Within DFT (LDA), Sr3ZrHfTiO9 (Amm2) (-1.5% biaxial strain in the (100) plane) is found to have a computed direct band gap of 2.877 eV.
Ruddlesden-Popper Ba2PbO4 (I4/mmm) (+5.4% shear strain between [001] and [110]) was studied in DFT (PBE), where its computed direct band gap equals 1.571 eV.
Within HSE06@PBE, BiAl3O6 (Pm) is found to have a computed direct band gap of 1.617 eV.
Within B3LYP, LiInTe2 (P3m1) (+2.25% biaxial strain in the (0001) plane, other dimensions held) is found to have a computed direct band gap of 0.855 eV. Experiment gives unstrained LiInTe2 (tetragonal, I-42d) a band gap of 1.5 eV (direct).